When the etch step HF(g) → F (on 1 Si) + H (on 1 Co and 1 Si) (HF breaking its H-F bond) on adsorbate-free CoSi2(111) slab with a Si–Co–Si surface trilayer (in-plane supercell area: 1.10 nm2) is calculated with r2SCAN+rVV10, the r(F-H) at the TS, bond broken is 1.09 Å and the lower bound on the barrier's imaginary frequency along the reaction coordinate at the transition state is 594 1/cm.